DFT results

Ag3InF6 (P21/c); r2SCAN+rVV10; net magnetization 0.00 μ_B/atom
Sr8AuSn7O24 (P-1); r2SCANh; ΔEf -2.30 eV/atom